DFT-r2SCAN run on GaIrTh (P31m), point defect Ag_Ir (next to 3 Ga and 6 Th), 1 in 9 finished: DOS within ~0.4 eV of E_F = 0.573 states/eV per atom
DFT (LDA) run on GeNi₄Si₃Ti₄ (Pm) finished: DOS within ~0.4 eV of E_F = 0.503 states/eV per atom, formation energy referenced to the Pnma phases of TiNiGe and TiNiSi = -0.457 meV/atom
AM05 run on AlCu (P-6m2), point defect Pb_Cu, 1 in 18 finished: DOS within ~0.4 eV of E_F = 0.324 states/eV per atom
PBE+D3(BJ) run on Al₂B₂N₃P (Imm2) finished: DOS within ~0.4 eV of E_F = 0.077 states/eV per atom
DFT-r2SCAN run on A15 trimolybdenum silicide finished: DOS within ~0.4 eV of E_F = 0.442 states/eV per atom
r²SCAN+rVV10 run on ZrSSe (P63mc), neutral Se interstitial, 24-atom cell finished: DOS within ~0.4 eV of E_F = 0.300 states/eV per atom
DFT (LDA) run on AuGaLi₂ (F-43m) finished: DOS within ~0.4 eV of E_F = 0.304 states/eV per atom
DFT-r2SCAN run on C₂NbSi (Pm), point defect Ta_Nb (site 1 of 5), 20% Ta finished: DOS within ~0.4 eV of E_F = 0.292 states/eV per atom
DFT-PBEsol run on palladium diselenide (Pa-3), point defect As_Se, 1 in 16 finished: DOS within ~0.4 eV of E_F = 0.551 states/eV per atom
DFT (LDA) run on Ga₂LiRu (Fm-3m), point defect Zn_Li, 1 in 8 finished: DOS within ~0.4 eV of E_F = 0.409 states/eV per atom
DFT (LDA) run on C₈Ta₇Ti (Pmmm), point defect W_Ta (site 3 of 4), 14.3% W finished: DOS within ~0.4 eV of E_F = 0.338 states/eV per atom
DFT-PBEsol run on AlGa (R-3m), point defect Sn_Ga, 1 in 16 (remark: doubtful) finished: DOS within ~0.4 eV of E_F = 0.391 states/eV per atom
DFT-r2SCAN run on CN₄TiZr₄ (Immm) finished: DOS within ~0.4 eV of E_F = 0.328 states/eV per atom
DFT-r2SCAN run on YSc3B8 (P6/mmm), neutral B vacancy (site 2 of 2), 24-atom cell finished: DOS within ~0.4 eV of E_F = 0.309 states/eV per atom
DFT-PBEsol run on AlBSb2 (R3m), neutral Al vacancy, 28-atom cell finished: DOS within ~0.4 eV of E_F = 0.189 states/eV per atom
rSCAN run on C2As2Te (P-3m1), neutral As vacancy, 35-atom cell finished: DOS within ~0.4 eV of E_F = 0.253 states/eV per atom
DFT-PBE run on triiron aluminide (Fm-3m), point defect Cd_Al, 1 in 8 finished: DOS within ~0.4 eV of E_F = 0.955 states/eV per atom, spin polarization around the Fermi energy = -40.36 %, total magnetization of the cell = 49.11 μ_B, largest local magnetic moment (spin contribution) = 2.409 μ_B
vdW-DF-cx run on Al₄C₅Hf₂ (C2/m) finished: DOS within ~0.4 eV of E_F = 0.150 states/eV per atom
DFT-PBE run on Mg5Hg3 (P63/mcm), Zn substituting for Hg, 1 in 12 (remark: doubtful) finished: DOS within ~0.4 eV of E_F = 0.316 states/eV per atom
PBE+D3(BJ) run on Nb₂S₂SeTe (P3m1), neutral point defect V_Se, 24-atom cell (remark: doubtful) finished: DOS within ~0.4 eV of E_F = 0.625 states/eV per atom
DFT-r2SCAN run on C₂TaV (P4/mmm), point defect Zr_Ta, 1 in 8 finished: DOS within ~0.4 eV of E_F = 0.474 states/eV per atom
DFT-PBE run on rock-salt ScC (Fm-3m) finished: DOS within ~0.4 eV of E_F = 0.729 states/eV per atom
DFT-r2SCAN run on CaIn₂Si₂ (P4mm), point defect Mg_In, 12.5% Mg (remark: doubtful) finished: DOS within ~0.4 eV of E_F = 0.207 states/eV per atom
PW91 run on ZrW2 (Fd-3m), Sc substituting for Zr, 25% Sc finished: DOS within ~0.4 eV of E_F = 0.603 states/eV per atom
DFT-PBEsol run on Ge₄SiSn₃ (P-43m), point defect Ga_Si, 1 in 4 (remark: doubtful) finished: DOS within ~0.4 eV of E_F = 0.123 states/eV per atom
DFT-PBE run on C₂SiTa (P-4m2), point defect B_C, 1 in 16 finished: DOS within ~0.4 eV of E_F = 0.472 states/eV per atom
DFT-PBE run on CaGeHNi (P4/nmm), point defect Ga_Ge, 12.5% Ga finished: DOS within ~0.4 eV of E_F = 0.381 states/eV per atom
DFT-PBEsol run on CHf₂N₃Ti₂ (R-3m), neutral point defect Ti_Hf, 32-atom cell finished: DOS within ~0.4 eV of E_F = 0.315 states/eV per atom
DFT-r2SCAN run on C₄MoTa₂W (C2), point defect S_C (next to 2 Mo, 3 Ta and 1 W), 1 in 12 finished: DOS within ~0.4 eV of E_F = 0.419 states/eV per atom
DFT (LDA) run on Al₂Ni (I4/mmm), neutral point defect V_Ni, 27-atom cell finished: DOS within ~0.4 eV of E_F = 0.286 states/eV per atom
DFT-PBEsol run on AuCuInLi (F-43m) finished: DOS within ~0.4 eV of E_F = 0.274 states/eV per atom
DFT-PBEsol run on TaRhCo2 (P4/mmm), neutral Rh vacancy, 32-atom cell finished: DOS within ~0.4 eV of E_F = 0.987 states/eV per atom